Simulation summary

Q: What does r2SCAN give for La₂Ag₄Zn₃Al (P4̄m2)?
A: The La 5d orbital occupancy per atom is 2.4, the normalized first moment of the occupied La 5d projected density of states about EF is -1.97 eV, the La 4f orbital occupancy per atom is 0.2, the normalized first moment of the occupied La 4f projected density of states about EF is -1.48 eV, the Ag 4d orbital occupancy per atom is 9.8 and the normalized first moment of the occupied Ag 4d projected density of states about EF is -5.23 eV.

Q: What does r2SCAN+rVV10 give for C6H18Cl2N2O2Zn (P21)?
A: The C 2p orbital occupancy per atom is 3.1, the barycentre of the filled part of the C 2p band referenced to the valence band edge Ev is -4.90 eV, the O 2p orbital occupancy per atom is 4.8, the barycentre of the filled part of the O 2p band referenced to the valence band edge Ev is -1.83 eV, the Cl 3p orbital occupancy per atom is 5.7 and the barycentre of the filled part of the Cl 3p band referenced to the valence band edge Ev is -1.19 eV.

Q: What does r2SCAN+rVV10 give for BaPd₂InSb (P4/nmm)?
A: The Ba 5p orbital occupancy per atom is 6.0, the normalized first moment of the occupied Ba 5p projected density of states about EF is -13.53 eV, the Pd 4d orbital occupancy per atom is 9.4, the normalized first moment of the occupied Pd 4d projected density of states about EF is -3.03 eV, the In 5s orbital occupancy per atom is 1.4 and the normalized first moment of the occupied In 5s projected density of states about EF is -5.51 eV.

Q: What does r2SCAN give for LaAsS (Pnma)?
A: The S 3p orbital occupancy per atom is 4.7 and the barycentre of the filled part of the S 3p band referenced to the valence band edge Ev is -2.61 eV.

Task: estimate the r2SCAN+rVV10 result for coronene (P2₁/c).
Answer: C 2p orbital occupancy per atom 3.1, barycentre of the filled part of the C 2p band referenced to the valence band edge Ev -5.70 eV, H 1s orbital occupancy per atom 0.7 and barycentre of the filled part of the H 1s band referenced to the valence band edge Ev -6.24 eV

Task: estimate the r2SCAN+rVV10 result for RbGdSiS₄ (Pnma).
Answer: S 3p orbital occupancy per atom 4.8 and barycentre of the filled part of the S 3p band referenced to the valence band edge Ev -1.96 eV

Task: estimate the r2SCAN result for TaWSi (Pnma).
Answer: Ta 5d orbital occupancy per atom 4.1, normalized first moment of the occupied Ta 5d projected density of states about EF -3.14 eV, W 5d orbital occupancy per atom 5.2, normalized first moment of the occupied W 5d projected density of states about EF -3.38 eV, Si 3p orbital occupancy per atom 2.9 and normalized first moment of the occupied Si 3p projected density of states about EF -4.67 eV

Q: What does r2SCAN give for La₆Ni₂Cu (Immm)?
A: The Cu 3d orbital occupancy per atom is 9.7 and the normalized first moment of the occupied Cu 3d projected density of states about EF is -2.93 eV.

Q: What does r2SCAN give for Pd₄Au₄Sn (I4/mmm)?
A: The Sn 5p orbital occupancy per atom is 2.6 and the normalized first moment of the occupied Sn 5p projected density of states about EF is -4.78 eV.

Task: estimate the r2SCAN result for ZrIn₅ (P4/mmm).
Answer: Zr 4d orbital occupancy per atom 3.2, normalized first moment of the occupied Zr 4d projected density of states about EF -1.70 eV, In 5s orbital occupancy per atom 1.2, normalized first moment of the occupied In 5s projected density of states about EF -4.93 eV, In 5p orbital occupancy per atom 1.8 and normalized first moment of the occupied In 5p projected density of states about EF -3.45 eV

Task: estimate the r2SCAN result for Nb₆InSb (Pm3̄).
Answer: Nb 4d orbital occupancy per atom 4.3, normalized first moment of the occupied Nb 4d projected density of states about EF -1.73 eV, In 5s orbital occupancy per atom 1.0, normalized first moment of the occupied In 5s projected density of states about EF -6.48 eV, In 5p orbital occupancy per atom 2.4 and normalized first moment of the occupied In 5p projected density of states about EF -2.42 eV

Q: What does r2SCAN+rVV10 give for TlGaI₄ (P2₁/c)?
A: The I 5p orbital occupancy per atom is 5.2 and the barycentre of the filled part of the I 5p band referenced to the valence band edge Ev is -1.41 eV.